First-principles data

According to optB86b-vdW on r2SCAN geometries, V migration by the vacancy mechanism in Hf in P63/mmc (on Hf's site, paired with a vacancy of Hf) (remark: not checked against measurements) has an Em in the (001) plane of 0.76 eV, an upper bound on the 3D migration barrier of 0.79 eV, a maximum saddle-point energy of the dopant-moving jumps, with the lowest dopant–vacancy pair as zero of 0.76 eV and a vacancy–solute binding energy, positive for attraction of 0.06 eV.
According to HSE, Cuᵢ diffusion in wurtzite BeO (path: the lowest for long-range travel within one plane, charge 0) (remark: not checked against measurements) has an activation energy for migration of 0.80 eV.
At the r²SCAN level, Ir diffusion by exchange with a vacancy in Mo in Im3̄m (on Mo's site, paired with a vacancy of Mo) (remark: not checked against measurements) shows a barrier to long-range 3D migration of 1.30 eV, a maximum saddle-point energy of the dopant-moving jumps, with the lowest dopant–vacancy pair as zero of 1.17 eV and a vacancy–solute binding energy, positive for attraction of 0.61 eV.
At the RPBE on r2SCAN geometries level, Ca migration by the vacancy mechanism in Ru2Al3 in I4/mmm (on Al's site, paired with a vacancy of Al) (remark: not checked against measurements; an upper bound; activation energies built on it missed their lab check) shows an Em in the (001) plane of 1.53 eV, an upper bound on the 3D migration barrier of 3.52 eV and a maximum saddle-point energy of the dopant-moving jumps, with the lowest dopant–vacancy pair as zero of 0.29 eV.
At the optB86b-vdW on r2SCAN geometries level, Reᵢ diffusion in HfC in Fm3̄m (remark: not checked against measurements) shows a barrier to long-range 3D migration of 0.54 eV and a dissolution energy of Re at the rate-limiting saddle point (reference: bulk rhenium) of 10.55 eV.
At the optB86b-vdW on r2SCAN geometries level, Sn diffusion by exchange with a vacancy in Mo₂C in Pbcn (on Mo's site, paired with a vacancy of Mo, axes a < c < b) (remark: not checked against measurements; activation energies built on it missed their lab check) shows a barrier to long-range 3D migration of 3.95 eV and a maximum saddle-point energy of the dopant-moving jumps, with the lowest dopant–vacancy pair as zero of 2.33 eV.
At the optB86b-vdW on r2SCAN geometries level, Beᵢ diffusion in V₂N in P3̄1m (remark: not checked against measurements) shows an Em in the (001) plane of 1.67 eV, a barrier to long-range 3D migration of 2.08 eV and a dissolution energy of Be at the rate-limiting saddle point (reference: bulk beryllium) of 4.20 eV.
According to PBEsol on r2SCAN geometries, Fe diffusion by exchange with a vacancy in TaN in P6̄2m (on Ta's site, paired with a vacancy of Ta) (remark: not checked against measurements; activation energies built on it missed their lab check) has an energy barrier for migration parallel to [001] of 3.64 eV, an upper estimate of the hopping barrier for two-dimensional migration within the (001) plane of 4.50 eV, an upper bound on the 3D migration barrier of 4.50 eV and a maximum saddle-point energy of the dopant-moving jumps, with the lowest dopant–vacancy pair as zero of 2.63 eV.